Crystal	Case	Functional	Remark	Bond distance R(O–Si) [Å]	Interatomic distance of the O-Hf bond (substrate to adsorbate) [Å]
amorphous SiO2 with 4.1 OH per nm²	surface O atom (bonded to Si, and to Hf of the adsorbate; 0.6 Å below the adsorbate-free surface's top heavy atom) beside reacted HfCp(NMe2)3 (turned into C11H24HfN3 (with H from the slab, on O)), coverage 0.69 per nm²	r2SCAN+rVV10	one small patch, and a learned potential made the glass; the surface is metastable, as it has a lower form; other products may be lower	1.59	2.05